First-principles data

MnOF<sub>2</sub> (P4/mmm) by DFT-PBEsol -> E<sub>f</sub> -1.9 eV atom⁻¹
Ca<sub>2</sub>Ga<sub>4</sub>SnGe (Cmmm) by r²SCAN+D3(BJ) (remark: doubtful: it includes the strain energy of another functional's geometry) -> E<sub>f</sub> -0.3 eV atom⁻¹
tetragonal BiOBr (P4/nmm) by rev-vdW-DF2 -> E<sub>f</sub> -1.4 eV atom⁻¹ [experiment: formation enthalpy -297 kJ/mol]
FeRuP2 (Imm2) by DFT-r2SCAN -> E<sub>f</sub> -0.2 eV atom⁻¹
NaLaNiCuAs<sub>2</sub> (P3m1), (1,1) superlattice by DFT-HSE06 -> E<sub>f</sub> -0.8 eV atom⁻¹
CsRbCaMgSb2 (Pmm2), 1 + 1 superlattice by revTPSS -> E<sub>f</sub> -0.7 eV atom⁻¹
TaTiNbMo<sub>3</sub> (P2/m), (1,1) superlattice by PET-MAD-S 1.6 (machine-learned potential) -> E<sub>f</sub> -0.1 eV atom⁻¹
Ti2CdZnO6 (R3), 1 + 1 superlattice by BEEF-vdW -> E<sub>f</sub> -2.3 eV atom⁻¹
Hf<sub>2</sub>Ni<sub>8</sub>AgHg (P-4m2), (1,1) superlattice by mBEEF (remark: doubtful: it includes the strain energy of another functional's geometry) -> E<sub>f</sub> -0.3 eV atom⁻¹
Sc<sub>4</sub>AuCu<sub>2</sub>Cd (R-3m) by DFT-PBEsol -> E<sub>f</sub> -0.4 eV atom⁻¹
KHSO3 (P-1) by DFT-PBEsol -> E<sub>f</sub> -1.5 eV atom⁻¹
BaSrZn<sub>4</sub>Bi<sub>4</sub> (Pmmn), (2,2) superlattice by DFT-r2SCAN -> E<sub>f</sub> -0.4 eV atom⁻¹
Zr<sub>2</sub>Sn<sub>2</sub>S<sub>4</sub>Se<sub>3</sub>Te (P3m1), (2,2) superlattice by r²SCAN+D3(BJ) -> E<sub>f</sub> -1.1 eV atom⁻¹
RbBrCl2 (R-3m) by SevenNet-l3i5 (machine-learned potential) -> E<sub>f</sub> -1.1 eV atom⁻¹ [experiment: RbBrCl2 (phase not stated): formation enthalpy -116.2 kcal/mol (298 K)]
Zr<sub>8</sub>MnNi (C2/m), (1,1) superlattice by DFT-PBEsol -> E<sub>f</sub> -0.1 eV atom⁻¹
SrMgSb (I4/mmm) by PET-OMat-S (machine-learned potential) -> E<sub>f</sub> -0.7 eV atom⁻¹